Calculated properties

formula & symmetry & theory & result \\
\hline
KSnBr3 & Cmcm & r2SCAN+rVV10 & nearest neighbours (Sn–Br) 2.93 Å; nearest neighbours (K–Br) 3.25 Å \\
MnCo$_2$GaC & P4/mmm & DFT (r2SCAN) & nearest neighbours (Co–C) 1.90 Å; nearest neighbours (Mn–C) 1.92 Å; nearest neighbours (Mn–Ga) 2.68 Å \\
TiPd$_8$Al$_2$ & Immm & DFT (r2SCAN) & nearest neighbours (Pd–Al) 2.53 Å; nearest neighbours (Ti–Pd) 2.64 Å \\
NaBaNbSe$_4$ & P2$_1$/m & r2SCAN+rVV10 & nearest neighbours (Nb–Se) 2.37 Å; nearest neighbours (Na–Se) 3.09 Å; nearest neighbours (Ba–Se) 3.23 Å \\
YCuSi & P$\bar{6}$m2 & DFT (r2SCAN) & nearest neighbours (Cu–Si) 2.32 Å; nearest neighbours (Y–Cu) 3.08 Å \\
IrInGa & Pnma & DFT (r2SCAN) & nearest neighbours (Ir–Ga) 2.52 Å; nearest neighbours (Ir–In) 2.79 Å \\
Ti$_5$IrZn$_4$ & P4/mmm & DFT (r2SCAN) & nearest neighbours (Ti–Ir) 2.68 Å; nearest neighbours (Ti–Zn) 2.69 Å \\
YPd$_6$Au$_5$ & Cmmm & DFT (r2SCAN) & nearest neighbours (Pd–Au) 2.79 Å; nearest neighbours (Y–Pd) 2.85 Å \\
Sc3O2S2 & C2/m & DFT (r2SCAN) & nearest neighbours (Sc–O) 2.07 Å; nearest neighbours (Sc–S) 2.59 Å \\
KBaBP$_2$O$_8$ & Cc & DFT (r2SCAN) & nearest neighbours (B–O) 1.45 Å; nearest neighbours (P–O) 1.51 Å; nearest neighbours (Ba–O) 2.63 Å; nearest neighbours (K–O) 2.73 Å \\
Sr$_{11}$In$_3$Al$_4$ & Fm$\bar{3}$m & DFT (r2SCAN) & nearest neighbours (Al–Al) 2.72 Å; nearest neighbours (Sr–Al) 3.44 Å; nearest neighbours (Sr–In) 3.56 Å; nearest neighbours (Sr–Sr) 3.99 Å \\
C12H8CuN8NiO4 & C2/c & r2SCAN+rVV10 & nearest neighbours (Ni–N) 2.07 Å \\
cubic Tl$_2$Cd$_2$(SO$_4$)$_3$ & - & DFT (r2SCAN) & nearest neighbours (S–O) 1.47 Å; nearest neighbours (Cd–O) 2.25 Å; nearest neighbours (Tl–O) 2.92 Å \\
SnAs$_2$ & Pa$\bar{3}$ & r2SCAN+rVV10 & nearest neighbours (As–As) 2.39 Å; nearest neighbours (Sn–As) 2.78 Å \\
Ba$_4$TaP$_4$ & P4$_2$/nmc & r2SCAN+rVV10 & nearest neighbours (Ta–P) 2.40 Å; nearest neighbours (Ba–P) 3.29 Å \\
LaCu$_9$Zn$_2$ & I4$_1$/amd & DFT (r2SCAN) & nearest neighbours (Cu–Zn) 2.46 Å; nearest neighbours (La–Cu) 3.19 Å \\
Sc$_2$Mg$_2$Zr & I4/mmm & DFT (r2SCAN) & nearest neighbours (Mg–Mg) 3.10 Å; nearest neighbours (Sc–Zr) 3.19 Å \\
Fe2V3P6O24Te & P1 & r2SCAN+U & nearest neighbours (P–O) 1.50 Å; nearest neighbours (V–O) 1.88 Å; nearest neighbours (Fe–O) 2.09 Å; nearest neighbours (O–Te) 2.10 Å \\
K$_2$AuCl$_4$ & P4/mmm & r2SCAN+rVV10 & nearest neighbours (Au–Cl) 2.43 Å; nearest neighbours (K–Cl) 3.21 Å \\
Y6C2PS3 & C2/m & DFT (r2SCAN) & nearest neighbours (Y–C) 2.55 Å; nearest neighbours (Y–P) 2.73 Å; nearest neighbours (Y–S) 2.73 Å \\
Ca$_3$Fe$_2$Sn$_7$ & Cmmm & DFT (r2SCAN) & nearest neighbours (Fe–Sn) 2.53 Å; nearest neighbours (Ca–Sn) 3.29 Å \\
BaMg2MnTe4 & Cmcm & r2SCAN+rVV10 & nearest neighbours (Mn–Te) 2.65 Å; nearest neighbours (Mg–Te) 2.95 Å; nearest neighbours (Ba–Te) 3.43 Å \\
KZrSe2F & P21/m & r2SCAN+rVV10 & nearest neighbours (Zr–F) 2.00 Å; nearest neighbours (K–F) 2.57 Å; nearest neighbours (Zr–Se) 2.64 Å \\
RbLiZrBr6 & P-31c & r2SCAN+rVV10 & nearest neighbours (Zr–Br) 2.63 Å; nearest neighbours (Li–Br) 2.71 Å; nearest neighbours (Rb–Br) 3.37 Å \\
Sc$_4$AuGaC$_2$ & P$\bar{6}$m2 & DFT (r2SCAN) & nearest neighbours (Sc–C) 2.25 Å; nearest neighbours (Sc–Au) 2.92 Å; nearest neighbours (Sc–Ga) 2.99 Å \\
Rb$_2$MnFeBr$_6$ & C2/m & r2SCAN+U+rVV10 & nearest neighbours (Fe–Br) 2.57 Å; nearest neighbours (Mn–Br) 2.64 Å; nearest neighbours (Rb–Br) 3.46 Å \\
Ce$_2$UN$_4$ & Pbam & DFT (r2SCAN) & nearest neighbours (U–N) 2.10 Å; nearest neighbours (Ce–N) 2.38 Å \\
Sc$_5$RhPt$_2$ & Pbam & DFT (r2SCAN) & nearest neighbours (Sc–Rh) 2.52 Å; nearest neighbours (Sc–Pt) 2.62 Å \\
PbRe2O8 & P31m & DFT (r2SCAN) & nearest neighbours (Re–O) 1.71 Å; nearest neighbours (Pb–O) 2.45 Å \\
Rb4Hg3Cl10 & I4/mmm & r2SCAN+rVV10 & nearest neighbours (Hg–Cl) 2.56 Å; nearest neighbours (Rb–Cl) 3.22 Å \\
Ca$_2$ScS$_3$ & P$\bar{3}$m1 & DFT (r2SCAN) & nearest neighbours (Sc–S) 2.67 Å; nearest neighbours (Ca–S) 2.79 Å \\
SrSnSe2 & Pmn21 & r2SCAN+rVV10 & nearest neighbours (Sn–Se) 2.86 Å; nearest neighbours (Sr–Se) 3.07 Å \\